Calculated properties

formula & symmetry & system & theory & result \\
\hline
TaPt9Pb2 & P-3m1 & (0001) surface & the study of adsorption in HSE06+D4 (starting from r²SCAN's structures) & adsorption energy of H by HSE06+D4 -0.55 eV; adsorption energy of S by HSE06+D4 -1.37 eV; adsorption energy of H less that of S by HSE06+D4 0.83 eV \\
Ba$_3$Si$_6$O$_{12}$N$_2$ & R-3 & - & r2SCAN meta-GGA & magnetic moment 0.00 μB/atom \\
Zr6Ge5 & Ibam & - & r2SCAN meta-GGA & volume 19.3 Å³/atom \\
Cl$_{3}$Cu$_{3}$I$_{3}$Tm & P31m & - & r2SCAN meta-GGA & bulk modulus 16 GPa \\